Within r2SCAN molecular dynamics, the recoil ejection of WCl from the surface of initially bare W(110), then modified (added Cl: 3.5 per nm²) (kick along the outward normal to the group WCl as a whole with ligands that it shared with its neighbours, which has 10 W-W and 2 Cl-W bonds to the surface and whose W lies 1.91 Å below the highest atom, 0.85 nm² cell at 0 K, one trajectory after a recoil of 12.74 eV) is found to have a largest substrate-atom displacement u_max at the instant the emitted WCl gets clear of 0.18 Å. The recoil ejection of SiO from the surface of Si0.5Ge0.5(100)-(2×1), with one H on each dimer atom, then modified (added O: 6.5 per nm²) (kick along the outward normal to the group SiO as a whole with ligands that it shared with its neighbours, which has 1 Si-Ge, 2 Si-O and 1 O-Si bonds to the surface and whose Si lies 2.45 Å below the highest atom, 1.22 nm² cell at 0 K, one trajectory after a recoil of 17.73 eV) was studied in r2SCAN molecular dynamics, where its largest substrate-atom displacement u_max at the instant the emitted SiO gets clear equals 1.28 Å.